Computed values

With DFT (r2SCAN), we obtain for Cd4HgS5 in R3m a min. optical phonon freq. at Γ (imag. as negative) of 21.68 cm⁻¹, an orientation-averaged phonon thermal conductivity at 300 K of 2.893 W/(m·K), a κ_L (⊥ c, 300 K) of 3.589 W/(m·K) and an isotopically pure lattice thermal conductivity κ_pure at 300 K, averaged over x, y and z of 2.970 W/(m·K).
Calculations on trigonal AlGa5As4Sb2 in P3m1 with DFT (r2SCAN) yield a min. optical phonon freq. at Γ (imag. as negative) of 34.05 cm⁻¹, an orientation-averaged phonon thermal conductivity at 300 K of 22.80 W/(m·K), a κ_L (⊥ c, 300 K) of 26.95 W/(m·K) and an isotopically pure lattice thermal conductivity κ_pure at 300 K, averaged over x, y and z of 23.23 W/(m·K).
With DFT (r2SCAN), we obtain for tetragonal PtCaN in P42/mmc ((110) biaxial strain, ε = +3%) a min. optical phonon freq. at Γ (imag. as negative) of 52.08 cm⁻¹.
Calculations on trigonal In6As5N in P31m with BEEF-vdW yield a min. optical phonon freq. at Γ (imag. as negative) of 43.70 cm⁻¹.
With hybrid DFT (HSE06), we obtain for Ba2Ag2S2Se in C2/m (+1.5% biaxial strain in the (001) plane) a min. optical phonon freq. at Γ (imag. as negative) of 40.33 cm⁻¹.
With MACE-MPA-0 (machine-learned potential), we obtain for tetragonal CuRuHfSi2 in I-4m2 ((001) biaxial strain, ε = +0.75%) a min. optical phonon freq. at Γ (imag. as negative) of 86.24 cm⁻¹.
With DFT (r2SCAN), we obtain for tetragonal GaAuNi2 in P4/mmm ((001) biaxial strain, ε = -2.4%) a min. optical phonon freq. at Γ (imag. as negative) of 91.03 cm⁻¹.
With rVV10, we obtain for trigonal SnMo3S7Te in P3m1 (+1% [1-100] uniaxial strain, lateral dimensions fixed) a min. optical phonon freq. at Γ (imag. as negative) of 12.39 cm⁻¹.